According to HSE12s, 1T-Te2V (space group No. 164) has a theoretical VBM–CBM gap of 0.00 eV.

According to DFT-r2SCAN, InGa3As3N (space group Pm) (+1.2% uniaxial strain along [001]) has an a of 6.327 Å, a b lattice parameter of 3.878 Å, a lattice parameter c of 6.788 Å, a calculated density of 5.612 g cm⁻³, a mean nearest-neighbour (NN) spacing of 2.233 Å and a shortest N–X distance (X in the first shell) of 1.970 Å.

At the DFT (LDA) level, Al2MgTe4 (space group No. 82) shows a formation energy per atom of -0.53 eV per atom.

According to DFT-r2SCAN, AuMoZr2 (space group No. 225) has a formation energy per atom of -0.27 eV per atom.

At the DFT-r2SCAN level, BaSb2SnZn (space group No. 36) shows a lowest ω_opt(Γ) (< 0 if imaginary) of 44.79 1/cm.

According to DFT-PBEsol, ordered SrTe0.75S0.25 (space group No. 221) has a formation energy per atom of -1.78 eV per atom.

At the SOGGA level, Ti2Zr2N3 (space group C2/m) shows a theoretical VBM–CBM gap of 0.00 eV.

At the WC level, KRbS4Sc2 (space group No. 187) shows a directionally averaged hole effective mass (harmonic mean) of 0.558 m_0.